Calculated properties

isolated neutral Kr–Mo diatomic system, lowest electronic state found, unrestricted calculation | scalar-relativistic r²SCAN | net number of unpaired electrons at 3.5 Å 6